Compound & Symmetry & System & Theory & Remark & Result & observed \\
\hline
PtPdTe$_{4}$ & P2$_{1}$/c & (010) slab, film thickness 9.9 Å & LAK & doubtful: it includes the strain energy of another functional's geometry & γ$_{surf}$ 0.03 J/m^2 & - \\
AuIn$_{2}$ & Fm-3m & (110) slab, film thickness 11.6 Å & DFT (LDA) & doubtful & mean density of states in a window of roughly ±0.2 eV centred on E$_{F}$ 0.389 states/eV per atom & - \\
NaInTe$_{2}$ & I4/mcm & (101) slab, film thickness 5.4 Å & DFT-PBEsol & - & theoretical band-gap energy 1.22 eV & - \\
HfSi$_{2}$ & Fddd & Ta substitutional on Hf (TaHf), 1/12 substitution & DFT-PBE & - & mean density of states in a window of roughly ±0.4 eV centred on E$_{F}$ 0.302 states/eV per atom & - \\
CdGeAs$_{2}$ & Amm2 & In substitutional on Ge (InGe) (site 1 of 2), with 12.5% indium & revPBE+D3(BJ) & doubtful: the average over energy may be far from the value at the Fermi level itself, and can even change the other way & mean density of states in a window of roughly ±0.4 eV centred on E$_{F}$ 0.265 states/eV per atom & - \\
AlBNAs & Cm & (010) surface, 3.9 Å film & DFT (LDA) & doubtful: it includes the strain energy of another functional's geometry & γ$_{surf}$ 1.76 J/m^2 & - \\
InGaSe2 & P3m1 & sheet, 3 layers & DFT (LDA) & doubtful & CBM depth below vacuum 4.63 eV & - \\
In4Y2ScAlN8 & P3m1 & - & PET-OMat-S (machine-learned potential) & - & Hill-averaged shear modulus G$_{H}$ 46.74 GPa; Hill-averaged Young's modulus 124.2 GPa; elastic modulus C$_{11}$ 187.5 GPa; elastic modulus C$_{12}$ 90.52 GPa; elastic modulus C$_{13}$ 88.74 GPa; elastic modulus C$_{33}$ 180.0 GPa & - \\
CsI$_{3}$ & Pnma & (010) slab, film thickness 10.2 Å & DFT-PBEsol & - & E$_{vac}$ − E$_{VBM}$ 5.60 eV & - \\
KRbAu$_{2}$ & Fm-3m & (110) slab, film thickness 11.6 Å & r2SCAN+rVV10 & doubtful: it includes the strain energy of another functional's geometry & γ$_{surf}$ 0.30 J/m^2 & - \\
marcasite RuP$_{2}$ & - & Mn substitutional on Ru (MnRu), 1/8 substitution & DFT-PBE & - & M$_{tot}$ per cell 1 Bohr magnetons; largest on-site spin moment 1.008 Bohr magnetons & - \\
Li$_{8}$SeS$_{3}$ & Pm-3m & - & DFT-PBEsol & - & CBM effective mass 0.38 m_e & - \\
Cd$_{3}$ZnTe$_{4}$ & P-43m & Ga substitutional on Zn (GaZn), 1/4 substitution & DFT-r2SCAN & - & ΔE$_{sub}$ 1.09 eV & - \\
Ge$_{3}$Bi$_{3}$SbAs$_{2}$Se$_{12}$ & - & two-dimensional structure & r2SCAN+rVV10 & doubtful: it includes the strain energy of another functional's geometry & alloy formation energy referenced to the corresponding GeBiSbSe$_{4}$ and GeBiAsSe$_{4}$ sheets -5.219 meV atom⁻¹ & - \\
AuGaTe2 & P3m1 & - & PBE+D3(BJ) & doubtful: it includes the strain energy of another functional's geometry & E$_{form}$ -0.06 eV per atom & - \\
NiBi$_{2}$ & C2/m & (001) slab, film thickness 16.4 Å & DFT-PBEsol & doubtful: it includes the strain energy of another functional's geometry & γ$_{surf}$ 0.38 J/m^2 & - \\
wurtzite AgBr & - & Te substitutional on Br (TeBr), 1/24 substitution & PBE+D4 & - & theoretical widest band gap in the vicinity of the Fermi level 0.897 eV; theoretical energy of the lowest unoccupied state relative to the highest occupied state 0.000 eV & undoped AgBr (phase not stated): band gap = 2.7 eV (single crystal, 4.2 K, indirect) \\
BaSnP$_{2}$O$_{8}$ & C2/m & neutral O self-interstitial (O$_{\mathrm{i}}$), calculated in a cell of 36 atoms & HSEsol & - & theoretical widest band gap in the vicinity of the Fermi level 5.853 eV; theoretical energy of the lowest unoccupied state relative to the highest occupied state 5.853 eV & undoped BaSnP2O8 (C2/m): optical gap = 3.65 eV (UV absorption edge, UV-Vis absorption) \\
AlSb & - & (110)-oriented slab, ca. 13 Å thick, outermost antimony exchanged for nitrogen & r2SCAN+rVV10 & - & vacuum work function 4.79 eV & - \\
rock-salt PbS & - & (110) slab, film thickness 14.6 Å & DFT-HSE06 & - & theoretical band-gap energy 0.44 eV & bulk PbS (Fm-3m): band gap = 0.41 eV (direct) \\
Na$_{4}$CuPdF$_{8}$ & P-1 & - & DFT-PBEsol & - & E$_{form}$ -2.14 eV per atom & - \\
α-CaH$_{2}$ & - & La substitutional on Ca (LaCa), 1/8 substitution & WC & doubtful: it includes the strain energy of another functional's geometry & ΔE$_{sub}$ 0.93 eV & - \\
Cd$_{2}$HgZn$_{3}$Te$_{6}$ & P3m1 & neutral vacant Cd site (VCd) (site 2 of 2), 36-atom supercell, referenced to the pure elements & DFT (LDA) & doubtful: it includes the strain energy of another functional's geometry & defect formation energy 2.01 eV & - \\
Pd$_{4}$SiGe$_{3}$ & P2$_{1}$/m & - & DFT-PBEsol & - & c-axis lattice parameter 12.40 Å; calculated density 8.992 g/cm3; average nearest-neighbour interatomic distance 2.473 Å; conventional unit cell angle β 90.11 °; average distance from Pd to its 10 nearest neighbors 2.707 Å & - \\